First-principles data

aluminum (Al) (Fm-3m, cubic), Mn_Al + O_i defect complex, supercell with 108 lattice sites; DFT-r2SCAN; Mn–O interatomic distance (most energetically favourable geometry identified): 4.35 angstrom